Calculated properties

Crystal & Case & Theory & Remark & Initial-state O 1s binding-energy shift (relative to its element's mean in the defect-free film) [eV] & Initial-state O 1s binding-energy shift (relative to the same atom without the defect) [eV] \\
\hline
amorphous In-Ga-Zn oxide (In:Ga:Zn = 3:1:2) & O atom (bonded to 3 In and 1 Zn; 3.58 Å from the defect) at interstitial H (charge -1; as H on metal; nearest metals Zn at 1.7 Å, In at 1.9 Å, In at 2.8 Å, Zn at 3.0 Å and Zn at 3.2 Å) & DFT-r2SCAN & not checked against measurements; a learned potential made the glass; usually not the lowest form at this charge; includes a lasting rearrangement of the glass; without the cell's charged background, about 0.2 eV higher per unit of positive charge; with the core hole its sign may differ & 0.23 & -0.02 \\
amorphous In-Ga-Zn-O (In:Ga:Zn = 1:1:2) & O atom (neighbours Zn at 1.96 Å (which has 4 O), In at 2.05 Å (4 O), In at 2.14 Å (5 O); 2.45 Å from the defect) at an O vacancy (charge +2; the missing O was bonded to 2 In and 1 Ga; nearest metals In at 2.2 Å, Ga at 2.5 Å, In at 2.5 Å, Zn at 3.4 Å and In at 3.9 Å) & DFT-r2SCAN & not checked against measurements; a learned potential made the glass; includes a lasting rearrangement of the glass; without the cell's charged background, about 0.2 eV higher per unit of positive charge; with the core hole its sign may differ & -0.28 & 0.56 \\